DFT results

Formula  Symmetry  Functional  Result
Ba-Mg-Ag compound Ba$_3$Mg$_2$Ag$_7$  R-3m, #166  r2SCAN  EFG V$_{zz}$ (Mg) -0.88 ×10²¹ V/m²; electric field gradient asymmetry η at the magnesium nucleus 0.00; abs(C$_Q$) for Mg 4.23 MHz; highest Mg NQR frequency 1.27 MHz
Yb-Rh-Cu compound YbRhCu  Imma, #74  r2SCAN  EFG V$_{zz}$ (Rh) -9.88 ×10²¹ V/m²; electric field gradient asymmetry η at the rhodium nucleus 0.33; EFG V$_{zz}$ (Cu) -5.06 ×10²¹ V/m²; electric field gradient asymmetry η at the copper nucleus 0.55; abs(C$_Q$) for Cu 26.9 MHz; highest Cu NQR frequency 14.1 MHz